DFT results

Within PET-OMat-S (machine-learned potential), tetragonal Al3As2Sb [I-4m2] is found to have a lowest optical phonon at the zone centre (negative if imaginary) of 69.95 cm⁻¹.